| Crystal | Space group | System | Method | Remark | Result | measured |
|---|---|---|---|---|---|---|
| Co2Pd3Pt3 | Fmmm | - | PET-OMat-S (machine-learned potential) | - | Debye temperature (elastic) 305.8 K | - |
| YBaCuFeO5 | #99 | - | TM | not the ground state | magnetic moment per atom 0.52 μB/atom | - |
| A15 Ta3Si | - | - | HSE | - | calculated band-gap energy 0.00 eV | band gap = 0 eV (A15, a metal, no gap) |
| LuVN2 | #194 | - | r²SCAN | - | theoretical density 9.965 g/cm^3; avg. NN distance rNN 2.168 Å; lattice constant a 3.050 Å; cell parameter along the c axis 10.50 Å; mean distance between the vanadium site and the 6 closest atoms 2.137 Å | - |
| ZnSiSb2 | #122 | - | HSE | - | formation energy per atom -0.03 eV per atom | - |
| Fe7Al2 | #164 | biaxially strained by +2.4% in the (0001) plane | r²SCAN | - | lowest q = 0 optical phonon frequency ν_opt (minus sign if imaginary) 99.16 cm-1 | - |
| Mg4La | #87 | - | vdW-DF-C09 | - | calculated band-gap energy 0.00 eV | - |
| CsK2Cu3As2 | #166 | pressure: 8 GPa | HSE | - | calculated direct gap Eg,dir 1.458 eV | - |
| ScTa3Zr2 | #189 | at the lattice parameters of ScHf3Zr2 | r²SCAN | - | avg. NN distance rNN 3.134 Å; mean distance between the tantalum site and the 12 closest atoms 3.192 Å | - |
| NaSrHgBi | #216 | - | vdW-DF2 | - | lowest q = 0 optical phonon frequency ν_opt (minus sign if imaginary) 43.41 cm-1 | - |
| K2LiInCl6 | #164 | - | HSE06+BSE | - | Eb (lowest direct exciton) 1.179 eV; BSE refractive index at 589 nm 1.823 | - |
| PtAu5 | #65 | biaxially strained by -1.2% in the (100) plane | AM05 | - | calculated band-gap energy 0.00 eV | - |